Computed values

crystal & symmetry & case & method & theoretical lowest direct bandgap [eV] \\
\hline
KLaTi$_{2}$O$_{6}$ & No. 123 & [100], [001] shear strain component = +1.2% & WC & 2.029 \\
ordered ZnTe$_{0.25}$S$_{0.25}$Se$_{0.5}$ & No. 6 & - & HSE06@PBE & 1.629 \\
potassium metazirconate & No. 62 & [001], [010] shear strain component = +2.25% & DFT-r2SCAN & 4.370 \\
ZrSn$_{3}$S$_{8}$ & No. 166 & uniaxial ε_[0001] = +1.6%, ε$_{⊥}$ = 0 & HSE03 & 1.349 \\